Simulation summary

crystal & symmetry & case & method & result \\
\hline
fluorite CaF2(110) surface & - & top layer CaF2, then CaF2 & r²SCAN & outer atoms move out from slab middle (Ca) -0.16 Å; outer atoms move out from slab middle (F) 0.01 Å \\
LiTaO2(10-12) surface & P6_3/mmc & top layer O, then Ta, from the bulk band edges & HSE & electron affinity 1.9 eV \\